1. NbV4W3 (Pmmm): DFT (r2SCAN) average Bader volume per Nb atom 16.4 Å^3, average Bader volume per V atom 10.8 Å^3, average Bader volume per W atom 19.4 Å^3
2. C16H9NO2S (#2): r²SCAN+rVV10 energy offset between the first and second valence bands 0.19 eV
3. Ti5Mn7 (#164): DFT (r2SCAN) first-neighbor distance r(Mn–Mn) 2.39 Å, closest Ti–Mn contact distance 2.50 Å
4. Ti5SiSb2 (#140): DFT (r2SCAN) average interband contribution to Im(ε) in the 800–2500 nm range 36
5. InCrBr4 (Cccm): r²SCAN+U+rVV10 V/N 29.5 Å³ per atom
6. Zr2CuAuGa2 (#156): DFT (r2SCAN) closest Cu–Ga contact distance 2.50 Å, closest Au–Ga contact distance 2.53 Å, closest Zr–Cu contact distance 2.82 Å, closest Zr–Ga contact distance 2.86 Å
7. TlNi2IrO6 (#146): r²SCAN+U magnitude of the spin contribution to the nickel magnetic moment in the presence of SOC 1.63 μB, magnitude of the spin contribution to the iridium magnetic moment in the presence of SOC 0.68 μB, total spin mag. moment incl. SO coupling 2.18 μB per formula unit
8. La2ZnS4 (Pnma): r²SCAN+rVV10 energy offset between the first and second valence bands 0.00 eV